compound  space group  system  functional  remark  surface energy γ [J/m^2]
BaThBi₄(131) slab  Cmcm  -  r²SCAN+rVV10  -  0.59
Hf₉Pb₃C₇(0001) slab  P3m1  -  r²SCAN+rVV10  -  0.24
BaYBi  I4/mmm  (001) surface  PBE  -  0.22
CsLi₄Pt₈(0001) slab  P6̄m2  another cut  PBE  -  0.38
AcAuH₂(311) slab  Fm3̄m  -  r²SCAN+rVV10  -  0.74
Ni₃Ag₄Ge(0001) slab  P3̄  no spin  r²SCAN+rVV10  -  1.21
IrPtSi  Pnma  (210) surface  r²SCAN  -  1.68
GeI2  Pmmn  (012) surface  r²SCAN+D4  perhaps lowered by a distortion  0.10
Ba₂Sr₂Nb₃O₁₀(001) slab  I4/mmm  -  r²SCAN+rVV10  -  0.98
ScSeS(001) slab  Immm  -  PBE  perhaps lowered by a distortion  0.37
Ca₃PtN(210) slab  Pm3̄m  -  r²SCAN+rVV10  -  0.98
Nb₃Os₂CuSn₃(131̄) slab  Cc  -  r²SCAN  may be polar  1.87
CaScGe2  P21/m  (210) surface  r²SCAN  -  0.80
Ba₃YTe₂Se₃(101̄1) slab  P6₃/mcm  -  r²SCAN+rVV10  -  0.68
AcNiGe2  Pmmn  (100) surface, no spin  r²SCAN  -  1.15
HfAsSe(111) slab  P4/nmm  -  r²SCAN+rVV10  -  0.67
MoPt(001) slab  Pmma  -  r²SCAN+rVV10  -  2.79
K₂Pt₇(0001) slab  R3̄m  -  r²SCAN  -  0.90
BaPbSi₂O₆(011) slab  P2₁  -  r²SCAN+rVV10  -  0.78
SrPt₂(0001) slab  P6/mmm  another cut  PBE  -  1.34
PdPtGe(201) slab  Pnma  -  r²SCAN  -  1.03
covellite CuS(213̄0) slab  -  -  r²SCAN  -  0.52
Li2Ta3WO12  Cmm2  (021) surface  r²SCAN  -  0.76
Ac₃Mg₃Ni₂Ag(213̄0) slab  P6̄2m  no spin  r²SCAN  -  0.83
SrCaPdO3  Imm2  (101) surface  r²SCAN+rVV10  -  1.26
RhPb₂(110) slab  I4/mcm  another cut  r²SCAN+rVV10  -  0.79
CaYPtGe(001) slab  Amm2  -  r²SCAN  -  0.79
LiMgPtIn  F-43m  (110) surface  r²SCAN+rVV10  -  1.22
PdAgH(101) slab  P4/mmm  -  r²SCAN  -  0.76
ZrOs₂(0001) slab  P6₃/mmc  -  PBE  -  2.73
Yb₄Sb₂O(110) slab  I4/mmm  -  r²SCAN+rVV10  -  1.06
CrTiO₅(100) slab  C2/c  no spin  r²SCAN+rVV10  -  0.54